Computed values

r2SCAN+D3(BJ)-ATM predicts that the (11-20) surface of InAl3BAs5 (R3m) (3.9 Å film) has an electron affinity (EA) of 3.7 eV. HSE06 predicts that the (100) facet of KScRu2O6 (Imm2, no. 44) (5.6 Å film) has an electron affinity (EA) of 3.2 eV. PBEsol gives a (100) film of K2NaNbSe4 (about 12 Å thick (on the ordered crystal's own axes)) an electron affinity (EA) of 4.0 eV. rVV10 gives an isolated sheet of Mo2S2SeTe (Pm, no. 6) (3 layers) (remark: doubtful) an electron affinity (EA) of 4.0 eV. PBEsol predicts that the (11-20) facet of ordered AlP0.5As0.5 (P-6m2, no. 187) (9.1 Å film) has an electron affinity (EA) of 4.2 eV. PBEsol predicts that the (100) surface of MgCd2SSe2 (Immm) (7.8 Å film) has an electron affinity (EA) of 4.8 eV. rSCAN predicts that the (100) facet of ordered MgS0.8Se0.2 (I4/mmm, no. 139) (7.4 Å film) has an electron affinity (EA) of 3.3 eV. HISS predicts that the (11-20) facet of ordered InP0.8As0.2 (R-3m, no. 166) (3.9 Å film) (remark: doubtful) has an electron affinity (EA) of 4.5 eV. HSE12 predicts that the (001) facet of SrPS4 (P-1, no. 2) (14.9 Å film) has an electron affinity (EA) of 3.0 eV. BLYP predicts that the (010) facet of Bi3AsTe3 (P2_1/m, no. 11) (4.3 Å film) has an electron affinity (EA) of 4.0 eV. HISS gives the (11-20) facet of PbSnPo2 (R-3m, no. 166) (9.2 Å film) an electron affinity (EA) of 3.9 eV. r2SCAN gives the (100) facet of Ba2MgS2I2 (I4/mmm, no. 139) (5.0 Å film) an electron affinity (EA) of 2.3 eV.